DFT results

Formula; Space group; System; Method; Remark; Result
antipolar orthorhombic (Pbca) Hf0.5Zr0.5O2 with La on 12.5% of the cation sites, Si on 6.25% of the cation sites and compensating vacancies on 3.12% of the O sites; -; stress-free, one quasi-random Hf13Zr13La4Si2O62 cell; r²SCAN+rVV10; -; "effective coordination number of La 7.1; mean bond length of La 2.431 Å; effective coordination number of Hf 6.5; mean bond length of Hf 2.130 Å; effective coordination number of Zr 6.3; mean bond length of Zr 2.133 Å"
beta-Si3N4; P63/m; point defect Ir_i, net spin 0 μB at charge +3 and 1 μB at charge +2; HISS + one-dimensional multiphonon theory with HSE06 coupling; "the carrier changes its orbital on the way; the repulsion is overstated; such values missed their lab check badly, and real capture can be far faster"; direct multiphonon capture cross-section at 300 K (hole capture at charge +2) 1.1e-23 cm²
amorphous phase of In-Ga-Zn-O with 2:1:2 cation stoichiometry; -; "Zn atom (bonded to 5 O; to 4 O without the defect; 3.09 Å from the defect) at an O vacancy (charge 0; the missing O was bonded to 2 In, 1 Ga and 1 Zn; nearest metals Zn at 1.5 Å, In at 1.9 Å, Ga at 2.5 Å, In at 2.6 Å and Zn at 3.1 Å)"; HSE06 on r²SCAN geometries; "such values missed their lab check; a learned potential made the glass"; quadrupole coupling C_Q of ⁶⁷Zn 17.5 MHz
gas-phase ion-pair formation e⁻ + SnMe(OMe)3 → SnMe(OMe)2⁻ + OCH3⁺ (rearranged) + e⁻; -; -; PBE0-D3(BJ)//ωB97X-D3(BJ); not checked against measurements; thermochemical threshold energy at 0 K 8.10 eV
bilayer H-MoTe2 with 3R-type AbA BcB stacking; -; sites lettered from the bottom, anions in capitals, doped by two symmetric gates, carriers at 300 K, atoms held fixed, steps are vacuum above minus below, each extrapolated to the plane midway between the outermost atoms; rev-vdW-DF2 with spin-orbit coupling; the same calculation in r2SCAN+rVV10 missed its lab check; "electrostatic potential step with 3×10¹³ holes per cm² -16.2 mV; electrostatic potential step with 1×10¹³ holes per cm² -30.6 mV; electrostatic potential step with 0.3×10¹³ holes per cm² -47.0 mV; electrostatic potential step with no carriers -59.3 mV; electrostatic potential step with 0.3×10¹³ electrons per cm² -55.0 mV; electrostatic potential step with 1×10¹³ electrons per cm² -46.5 mV"
Co(0001) with an adatom; -; reaction Co* + Htfac(g) → Co(tfac)(g) + 0.5 H2(g) (tfac = trifluoroacetylacetonate) at the added Co atom (originally bonded to 3 Co), 1.31 nm² cell; rev-vdW-DF2//r²SCAN+rVV10; not checked against measurements; overall reaction energy per atom removed 1.98 eV
gas-phase dissociation WF5(NEtMe)⁺ → WF4(NEtMe) + F⁺; -; -; ωB97M-V//ωB97X-D3(BJ); "not checked against measurements; the ion is at best metastable"; dissociation energy at 0 K 12.75 eV
amorphous InGaZnO4 cooled from the melt at 3 K/ps; -; Zn atom (bonded to 4 O at 1.87 to 2.04 Å), defect-free, quenched sample 5; HSE06 on r²SCAN geometries; "such values missed their lab check; a learned potential made the glass"; quadrupole coupling C_Q of ⁶⁷Zn -22.6 MHz
cation–anion codoped Pca2₁ ZrO2 (Al on 6.25% of cation sites, F on 3.12% of anion sites); -; stress-free, one quasi-random Zr30Al2O62F2 cell; r²SCAN+rVV10; -; "mean Bader charge of Al 2.60 e; mean Bader charge of Zr 2.69 e; mean Bader charge of O -1.36 e; mean Bader charge of F -0.84 e"
Mo; Im-3m; Rh on Mo's site at the 1/2⟨111⟩ screw dislocation, Burgers vector 1/2⟨111⟩, line along ⟨111⟩, one defect per 8.1 Å of line; PBEsol; the same calculation in r2SCAN missed its lab check in other metals; binding energy to the dislocation (positive if they attract) 0.88 eV
the reaction cyclo[CH2CH2CH2CH2CH]* → cyclo[CH2CH2CH2CHCH]* + H* on Al/Ni-terminated NiAl(110); -; -; harmonic transition-state theory on RPBE//rev-vdW-DF2; -; "log10 of the forward rate constant in s⁻¹ (200 °C) 7.2; log10 of the forward rate constant in s⁻¹ (300 °C) 8.1; log10 of the forward rate constant in s⁻¹ (400 °C) 8.9; log10 of the backward rate constant in s⁻¹ (300 °C, per site at unit coverages) 4.7"
[Al(H2O)6]^3+ + C4H5NO4^2- = [Al(C4H5NO4)(H2O)3]^+ + 3 H2O (aqueous); -; ligand, in any protonation state: L-aspartate; ωB97M-V/SMD//B3LYP-D4 with 12 explicit outer waters plus a DLPNO-CCSD(T) correction found without them; "the same calculation in ωB97M-V/SMD missed its lab check; the method's mean absolute error on like measurements is 2.3 log units"; log10 of the binding constant at 25 °C 13.8
Ge cluster model Ge(GeH3)(OH)2-GeH3 undergoing Ge-Ge oxidation by peroxyacetic acid in water; -; 3 further explicit waters, etchant at 1 mol/L, multistep oxidation; r²SCAN-D4/SMD//B3LYP-D4; this method missed its lab check; "Gibbs energy of the reactant complex relative to the separated reactants (25 °C) 10.9 kJ/mol; Gibbs energy of the first transition state relative to the separated reactants (Ge-O forms and 2 H transfers, 25 °C) 58.0 kJ/mol; Gibbs energy of the intermediate relative to the separated reactants (adduct, 25 °C) 52.8 kJ/mol; Gibbs energy of the second transition state relative to the separated reactants (Ge-O forms, Ge-Ge breaks and O-O breaks, 25 °C) 62.0 kJ/mol; Gibbs energy of the product complex relative to the separated reactants (25 °C) -360.6 kJ/mol"
GaAs; -; point defect H_i, in the lowest form on its migration path; HSE06; the same calculation in r2SCAN missed its lab check; "lowest principal value of the elastic dipole (positive if it expands the crystal) (charge +1, Fermi level at the valence band top) 4.6 eV; middle principal value of the elastic dipole (positive if it expands the crystal) (charge +1, Fermi level at the valence band top) 4.6 eV; highest principal value of the elastic dipole (positive if it expands the crystal) (charge +1, Fermi level at the valence band top) 8.5 eV"
wurtzite AlN with 33.3% La on the cation sublattice; -; (0001) film at 0% biaxial strain, one quasi-random Al32La16N48 cell, single domain; PBEsol; the same calculation in r2SCAN+rVV10 missed its lab check; piezoelectric constant d33,f of a clamped film (along its normal) 5.76 pm/V
hydroxylated monoclinic HfO2(001), with 7.6 bridging OH per nm², after replacing 1.9 OH per nm² by Cl; -; 1.05 nm² cell; r²SCAN+rVV10; from a provisional projection; "mean ICOHP of the intact back bonds to O before the modification (surface Hf bonded to 1 Cl of the added atoms) -5.16 eV; mean ICOHP of the intact back bonds to O after the modification (surface Hf bonded to 1 Cl of the added atoms) -5.03 eV"
S-substitutional Pb in freestanding ML 2H-WS2; -; -; rev-vdW-DF2; such values missed their lab check; "transition level above valence band (+2/+1) -0.71 eV; transition level below conduction band (+2/+1) 2.57 eV; transition level relative to the vacuum level (+2/+1) -6.64 eV; transition level above valence band (+1/0) 0.29 eV; transition level below conduction band (+1/0) 1.58 eV; transition level relative to the vacuum level (+1/0) -5.64 eV"
Ar–Fe pair (neutral atoms, isolated); -; lowest electronic state found, relative to the separate atoms; scalar-relativistic ωB97M-V; not checked against measurements; "interaction energy (0.5 Å apart) 909.4 eV; interaction energy (0.6 Å apart) 522.9 eV; interaction energy (0.7 Å apart) 290.1 eV; interaction energy (0.8 Å apart) 167.3 eV; interaction energy (0.9 Å apart) 104.1 eV; interaction energy (1 Å apart) 69.26 eV"
bare Si(100), with buckled dimers (p(2×2)) versus dried amorphous SiO2, with strained, exposed Si and 1.4 free OH per nm²; -; initial uptake of SiH4 with no inhibitor, precursor at 10 Pa; transition-state theory on r²SCAN+rVV10 (no better than guessing on published processes); "this method missed its lab check on sticking probabilities; first steps on ideal surfaces, not a film's selectivity; one patch of a glass that a learned potential made; the limits are for a further step that takes 1 s or no time; the slab has a lower form; this approach missed its lab check on selectivity"; "lower limit of log10 of the uptake rate on bare Si over that on dried SiO2 (400 °C) 2.4; lower limit of log10 of the uptake rate on bare Si over that on dried SiO2 (500 °C) 2.1; lower limit of log10 of the uptake rate on bare Si over that on dried SiO2 (600 °C) 1.0; upper limit of log10 of the uptake rate on bare Si over that on dried SiO2 (400 °C) 4.2; upper limit of log10 of the uptake rate on bare Si over that on dried SiO2 (500 °C) 5.3; upper limit of log10 of the uptake rate on bare Si over that on dried SiO2 (600 °C) 5.4"
amorphous Al2O3 with 7.2 OH per 100 Å² of surface; -; "reaction OctPO3H2 → C8H18O3P* + H* (by O-H scission; OctPO3H2 = octylphosphonic acid), 2.22 nm² cell"; rev-vdW-DF2//r²SCAN+rVV10; "not checked against measurements; one patch of a glass that a learned potential made; other bonds change too; the slab has a lower form"; reaction energy (from the separated reactants to the adsorbed products, with the surface annealed) -2.49 eV
the gas-phase dissociative ionization e⁻ + IrCp(CO)(PF3) → IrCp(PF3)⁺ + CO + 2 e⁻; -; -; PBE0-D3(BJ)//ωB97X-D3(BJ); not checked against measurements; thermochemical threshold energy at 0 K 10.09 eV
Si; -; Bi_Si–N_i center, charge 0, Cs symmetry, atom: the defect's N, with 3 Si as neighbours; r2SCAN; -; "single-atom (Einstein) wavenumber (stiffest axis, with all other atoms held) 926 cm-1; single-atom (Einstein) wavenumber (middle axis, with all other atoms held) 578 cm-1; single-atom (Einstein) wavenumber (softest axis, with all other atoms held) 245 cm-1"
gaseous SnH2(PMe3)⁺; -; doublet, cation of: dihydrido(trimethylphosphine)tin; ωB97X-D3(BJ); -; "Sn-H distance (center to ligand) 1.703 Å; Sn-P distance 2.520 Å; H-Sn-H angle 115 degrees; H-Sn-P angle 103 degrees"
silicon vacancy close to the Si(001)/Si4O5N2 interface; -; 1.8 Å into the Si from interface 2, at a site bonded to 4 Si; HSE06; "one site in one model; this method missed its lab check"; isotropic Si-29 hyperfine coupling of the atom with the most spin (charge state -1) -402.5 MHz